DFT results

[DFT (r2SCAN)] ZrAu5 (space group P-62m, No. 189): L* (CIELAB colour) = 74, a* value = 0.00, CIELAB b* (+ yellow, − blue) = 3, chroma in the CIE L*a*b* colour space = 3